First-principles data

| compound | system | method | remark | C_Q(¹⁷O) [MHz] |
|---|---|---|---|---|
| reduced-density amorphous InGaZnO4 (ρ = 4.75 g cm⁻³) | O atom (bonded to 2 In and 1 Ga at 1.82 to 2.13 Å), defect-free quenched configuration #2 | LAK on r2SCAN geometries | such values missed their lab check; a learned potential made the glass | 4.15 |